Computed values

ThCr2Ge2 (I4/mmm, #139), (112) surface plane by PBEsol => work function φ 4.06 eV
Ti2GeO6 (P42/mnm, #136) by r2SCAN+rVV10 => net magnetic moment μ 0.00 μB/atom